Formula & System & Method & Remark & NQCC C_Q for ¹⁷O [MHz] \\
\hline
amorphous InGaZnO4 & O atom (bonded to 1 In, 1 Ga and 1 Zn at 1.84 to 2.13 Å), defect-free, quenched sample 8 & r2SCAN with semicore states & such values missed their lab check; a learned potential made the glass; the sign means little, as η is near 1 & 3.49 \\